Sr3U4N9 (R3) was studied in r2SCAN, where its electron effective mass mn* (density of states) equals 15 mₑ, its Nc at 300 K equals 1.4e+21 cm^-3, its separation between the lowest conduction band and the next one of the same spin equals 0.10 eV, its absolute energy difference between the majority- and minority-spin conduction band edges equals 0.00 eV, its mh* equals 8.0 mₑ and its mdh* equals 11 mₑ. RbScGeS4 (P21/m) was studied in r²SCAN+rVV10, where its hole effective mass along the b axis equals 0.44 mₑ, its hole mass 2° off the bc-plane normal equals 23 mₑ and its hole effective mass at 2 degrees from the crystallographic c direction equals 41 mₑ.